r2SCAN predicts that Cd6SSe5 (P31m) has a G_Hill of 15.18 GPa, a Hill-averaged Young's modulus of 41.58 GPa, a c11 of 74.58 GPa, a c12 of 45.54 GPa, a c13 of 38.74 GPa and a c33 of 84.01 GPa.
PET-OMat-S+D3(BJ) (machine-learned potential) predicts that LiNaPb2Br5Cl (P1) has a G_Hill of 7.37 GPa, a Hill-averaged Young's modulus of 19.80 GPa, a highest phonon frequency at q = 0 for the cell used in the calculation of 243.2 cm⁻¹, an energy of mixing ΔE_mix (reference states: LiNaPb2Cl6 and LiNaPb2Br6, both in space group R3) of 0.271 meV/atom, a polycrystalline Poisson's ratio ν (Hill average) of 0.343 and a polycrystalline longitudinal elastic wave velocity vl of 2.508 km/s.
SevenNet-0+D3(BJ) (machine-learned potential) predicts that Ca2PbSnO6 (P21/c) has a G_Hill of 60.13 GPa, a Hill-averaged Young's modulus of 156.4 GPa, a polycrystalline Poisson's ratio ν (Hill average) of 0.301, a polycrystalline longitudinal elastic wave velocity vl of 5.790 km/s, a polycrystalline transverse sound velocity of 3.091 km/s and a θD from elastic constants of 434.5 K.
PET-MAD-S 1.6 (machine-learned potential) gives TiTa2Ru4Al (P4/mmm) a G_Hill of 98.29 GPa, a Hill-averaged Young's modulus of 249.8 GPa, a c11 of 315.8 GPa, a c12 of 127.3 GPa, a c13 of 104.8 GPa and a c33 of 330.4 GPa.
MACE-MPA-0 (machine-learned potential) gives MgPt4NiPd3 (Fmm2) a G_Hill of 66.04 GPa, a Hill-averaged Young's modulus of 176.5 GPa, a highest phonon frequency at q = 0 for the cell used in the calculation of 292.7 cm⁻¹, an energy of mixing ΔE_mix (reference states: MgPt4Pd4 and MgPt4Ni4, both in space group I4/mmm) of 2.867 meV/atom, a polycrystalline Poisson's ratio ν (Hill average) of 0.336 and a polycrystalline longitudinal elastic wave velocity vl of 4.295 km/s.
PET-MAD-S 1.6 (machine-learned potential) gives Cs3KAc4Cl16 (R-3m) a G_Hill of 8.21 GPa, a Hill-averaged Young's modulus of 22.27 GPa, a highest phonon frequency at q = 0 for the cell used in the calculation of 221.6 cm⁻¹, an energy of mixing ΔE_mix (reference states: KAcCl4 and CsAcCl4, both in space group Fd-3m) of -0.616 meV/atom, a polycrystalline Poisson's ratio ν (Hill average) of 0.357 and a polycrystalline longitudinal elastic wave velocity vl of 3.060 km/s.
PET-OMAD-S (machine-learned potential) predicts that LaZnSi (Cmcm) has a G_Hill of 49.17 GPa, a Hill-averaged Young's modulus of 122.0 GPa, a polycrystalline Poisson's ratio ν (Hill average) of 0.241, a polycrystalline longitudinal elastic wave velocity vl of 4.918 km/s, a polycrystalline transverse sound velocity of 2.874 km/s and a θD from elastic constants of 340.7 K.
MACE-MPA-0 (machine-learned potential) predicts that Hf2TiNbN4 (I-4m2) has a G_Hill of 114.4 GPa, a Hill-averaged Young's modulus of 301.8 GPa, a c11 of 523.2 GPa, a c12 of 154.0 GPa, a c13 of 157.5 GPa and a c33 of 518.1 GPa.
SevenNet-l3i5 (machine-learned potential) predicts that KRbU2O6 (Fm-3m) has a G_Hill of 64.60 GPa, a Hill-averaged Young's modulus of 164.2 GPa, a highest phonon frequency at q = 0 for the cell used in the calculation of 667.8 cm⁻¹, an energy of mixing ΔE_mix (reference states: RbUO3 and KUO3, both in space group Pm-3m) of 0.409 meV/atom, a polycrystalline Poisson's ratio ν (Hill average) of 0.271 and a polycrystalline longitudinal elastic wave velocity vl of 5.403 km/s.
r2SCAN predicts that BeZnTeS (Cm) has a G_Hill of 38.14 GPa, a Hill-averaged Young's modulus of 96.34 GPa, a highest phonon frequency at q = 0 for the cell used in the calculation of 512.3 cm⁻¹, an energy of mixing ΔE_mix (reference states: BeZnTe2 and BeZnS2, both in space group R3m) of 67.22 meV/atom, a polycrystalline Poisson's ratio ν (Hill average) of 0.263 and a polycrystalline longitudinal elastic wave velocity vl of 5.053 km/s.
PET-OMAD-S (machine-learned potential) gives Y4AuCu2Zn (R-3m) a G_Hill of 32.27 GPa, a Hill-averaged Young's modulus of 84.60 GPa, a c11 of 120.5 GPa, a c12 of 53.66 GPa, a c13 of 50.42 GPa and a c33 of 120.9 GPa.
PET-OMat-S (machine-learned potential) gives In2GaPAs2 (Pm) a G_Hill of 29.75 GPa, a Hill-averaged Young's modulus of 75.39 GPa, a highest phonon frequency at q = 0 for the cell used in the calculation of 310.9 cm⁻¹, an energy of mixing ΔE_mix (reference states: In3PAs2 and Ga3PAs2, both in space group Pm) of 17.54 meV/atom, a polycrystalline Poisson's ratio ν (Hill average) of 0.267 and an empirical-model Hv of 4.492 GPa.
SevenNet-0 (machine-learned potential) gives Ti6CrGa5 (Immm) a G_Hill of 20.30 GPa, a Hill-averaged Young's modulus of 57.60 GPa, a polycrystalline Poisson's ratio ν (Hill average) of 0.419, a polycrystalline longitudinal elastic wave velocity vl of 4.893 km/s, a polycrystalline transverse sound velocity of 1.825 km/s and a θD from elastic constants of 246.7 K.
PET-MAD-S 1.6 (machine-learned potential) gives Ra2TeF2 (I4/mmm) a G_Hill of 11.50 GPa, a Hill-averaged Young's modulus of 29.98 GPa, a c11 of 56.51 GPa, a c12 of 8.02 GPa, a c13 of 15.19 GPa and a c33 of 39.57 GPa.
PET-OMat-S (machine-learned potential) predicts that Ba8Rh2AsP (P-1) has a G_Hill of 10.47 GPa, a Hill-averaged Young's modulus of 24.82 GPa, a highest phonon frequency at q = 0 for the cell used in the calculation of 199.2 cm⁻¹, an energy of mixing ΔE_mix (reference states: Ba4RhP and Ba4RhAs, both in space group C2/m) of 0.298 meV/atom, a polycrystalline Poisson's ratio ν (Hill average) of 0.185 and a polycrystalline longitudinal elastic wave velocity vl of 2.592 km/s.
BEEF-vdW gives KAgCl3 (C2/c) (remark: doubtful: it relaxed to a cell whose proportions differ from the given one's by over 8%) a G_Hill of 4.96 GPa, a Hill-averaged Young's modulus of 13.32 GPa, a polycrystalline Poisson's ratio ν (Hill average) of 0.343, a polycrystalline longitudinal elastic wave velocity vl of 2.781 km/s, a polycrystalline transverse sound velocity of 1.360 km/s and a θD from elastic constants of 144.2 K.
PET-OMAD-S (machine-learned potential) gives Cu2InAlTe4 (I-42m) a G_Hill of 20.46 GPa, a Hill-averaged Young's modulus of 54.22 GPa, a c11 of 68.38 GPa, a c12 of 43.99 GPa, a c13 of 43.13 GPa and a c33 of 67.85 GPa.
MACE-MPA-0 (machine-learned potential) gives Li3PO4 (I-42m) a G_Hill of 41.87 GPa, a Hill-averaged Young's modulus of 104.5 GPa, a c11 of 115.5 GPa, a c12 of 40.75 GPa, a c13 of 54.06 GPa and a c33 of 93.71 GPa.
PET-OMat-S (machine-learned potential) gives Co3AgCu2 (P3m1) a G_Hill of 58.25 GPa, a Hill-averaged Young's modulus of 154.7 GPa, a c11 of 264.6 GPa, a c12 of 121.2 GPa, a c13 of 83.56 GPa and a c33 of 251.2 GPa.
PBEsol predicts that BaSeP2O8 (C2/m) has a G_Hill of 36.96 GPa, a Hill-averaged Young's modulus of 92.76 GPa, a polycrystalline Poisson's ratio ν (Hill average) of 0.255, a polycrystalline longitudinal elastic wave velocity vl of 5.266 km/s, a polycrystalline transverse sound velocity of 3.020 km/s and a θD from elastic constants of 415.7 K.
MACE-MPA-0 (machine-learned potential) gives BaIrGe (P4/nmm) a G_Hill of 16.52 GPa, a Hill-averaged Young's modulus of 41.05 GPa, a c11 of 87.02 GPa, a c12 of 17.21 GPa, a c13 of 10.09 GPa and a c33 of 27.62 GPa.
PBEsol gives Ba2ZnSn (Fm-3m) a G_Hill of 16.82 GPa, a Hill-averaged Young's modulus of 42.06 GPa, a c11 of 43.93 GPa, a c12 of 20.13 GPa, a c44 of 21.21 GPa and a polycrystalline Poisson's ratio ν (Hill average) of 0.250.
Stillinger-Weber (force field) gives Hg2Zn6S6TeSe (Pm) a G_Hill of 27.24 GPa, a Hill-averaged Young's modulus of 73.77 GPa, a highest phonon frequency at q = 0 for the cell used in the calculation of 453.2 cm⁻¹, an energy of mixing ΔE_mix (reference states: HgZn3S3Te and HgZn3S3Se, both in space group R3m) of 5.766 meV/atom, a polycrystalline Poisson's ratio ν (Hill average) of 0.354 and a polycrystalline longitudinal elastic wave velocity vl of 4.665 km/s.
MACE-MPA-0 (machine-learned potential) predicts that Pt3Ni5 (R3m) has a G_Hill of 80.97 GPa, a Hill-averaged Young's modulus of 216.4 GPa, a c11 of 369.6 GPa, a c12 of 171.6 GPa, a c13 of 147.0 GPa and a c33 of 323.1 GPa.